{"compound": "monoclinic hafnium(IV) oxide", "space_group": "P2₁/c, monoclinic", "system": "substitutional S on the O site paired with substitutional Mg on the Hf site, charge -1, spin 1/2, on the O site with 3 Hf at a mean 2.08 Å, about C1 symmetry, nucleus: Hf with 7 O at 2.05 to 2.27 Å and 1 S at 2.88 Å, 2.88 Å from the atom with the most spin", "method": "DFT-HSE06", "remark": "this charge is never the stable one; the isotropic part lacks core polarization", "¹⁷⁷Hf HFC principal value Aii (lowest in magnitude) [MHz]": -11.5, "¹⁷⁷Hf principal hyperfine coupling constant (middle by magnitude) [MHz]": -12.4, "hafnium-177 hyperfine interaction tensor eigenvalue farthest from zero [MHz]": -12.5}